DFT results

Formula  Symmetry  System  Theory  Valence band maximum below the vacuum level [eV]
(101) tetragonal LiLuF4 surface  I41/a  film thickness 9.2 Å  HISS+SOC  10.5
(010) monoclinic Al3BNP3 surface  Cm  film thickness 5.2 Å  DFT-HSE06  5.6